First-principles data

crystal & space group & system & theory & remark & result \\
\hline
reaction Ti(CH3)(Cp)* → Ti(Cp)* + CH3* on Si-terminated TiSi(210) (axes b < c < a) & - & - & rev-vdW-DF2 & this method missed its lab check & activation energy from the adsorbed reactant 1.26 eV \\
amorphous In-Ga-Zn-O (In:Ga:Zn = 1:1:2) & - & Zn atom (neighbours O at 1.85, 1.92 and 2.02 Å; H at 1.65 Å; nearest metal Zn at 2.85 Å; 1.65 Å from the defect) at interstitial H (charge 0; as H on metal; nearest metals Zn at 1.6 Å, Zn at 2.1 Å, Zn at 2.8 Å, Zn at 3.2 Å and In at 3.3 Å) & HSE06 on r2SCAN geometries & a learned potential made the glass; the structure isn't a minimum in HSE06; this form is never the stable one in HSE06 & s-channel spin population in the atom's projector augmented-wave sphere 0.001 electrons; atomic p spin population (PAW sphere) 0.024 electrons; d component of the site-projected spin magnetisation (PAW sphere) 0.097 electrons \\
adsorbate-free Ir(111) & - & reaction SiHMe3 → SiMe3* + H* (dissociative adsorption), in-plane supercell area 1.02 nm² & r2SCAN+rVV10 & - & ΔZPE of reaction (separated reactants → product) -0.05 eV \\
rock-salt ZrN & Fm-3m & Sc on Zr's site & r²SCAN & not checked against measurements & isotropic elastic dipole (positive for lattice expansion) -2.3 eV \\